First-principles data

Formula  Symmetry  Theory  Result
Ag2Ga2SeS3  C2  r2SCAN  largest Pockels coefficient 3.97 pm/V; largest n3r 68.0 pm/V; largest n3r over the permittivity along the field 7.14 pm/V
CaY2Si2S8  Cc  r2SCAN  mean phonon frequency (Ca) 142 cm-1; mean phonon frequency (Y) 129 cm-1; mean phonon frequency (Si) 404 cm-1; mean phonon frequency (S) 244 cm-1